When a Zn atom (bonded to 3 O; to 4 O without the defect; 2.58 Å from the defect) at an O vacancy holding one H (charge +1; as H on metal; the missing O was bonded to 2 In, 1 Ga and 1 Zn; nearest metals Ga at 1.7 Å, In at 2.4 Å, Zn at 2.6 Å, In at 2.8 Å and Zn at 3.2 Å) in a-InGaZnO4 is calculated with LAK on r2SCAN geometries (remark: such values missed their lab check; a learned potential made the glass), the ⁶⁷Zn NQCC (C_Q) is 50.2 MHz. We ran HSE06 on r2SCAN geometries on a Zn atom (bonded to 4 O at 1.89 to 2.12 Å) in a-GaZnO (Ga:Zn = 1:1) (sample 2, generated by quenching, no defect introduced) (remark: such values missed their lab check; a learned potential made the glass) and found that its ⁶⁷Zn NQCC (C_Q) is -18.0 MHz. When a Zn atom (bonded to 4 O; 3.38 Å from the defect) at interstitial H (charge -1; as a hydroxyl; nearest metals Zn at 2.3 Å, In at 2.5 Å, In at 2.6 Å, In at 2.8 Å and In at 2.8 Å) in a-InZnO (In:Zn = 1:1) is calculated with LAK on r2SCAN geometries (remark: such values missed their lab check; a learned potential made the glass; metals trap two of the electrons, and in HSE06 such forms are almost never as stable as charge +1; includes a lasting rearrangement of the glass), the ⁶⁷Zn NQCC (C_Q) is 27.8 MHz. When a Zn atom (bonded to 3 O at 1.86 to 2.01 Å) in amorphous 1:3:6 indium-gallium-zinc oxide (sample 1, generated by quenching, no defect introduced) is calculated with LAK on r2SCAN geometries (remark: such values missed their lab check; a learned potential made the glass), the ⁶⁷Zn NQCC (C_Q) is 46.0 MHz.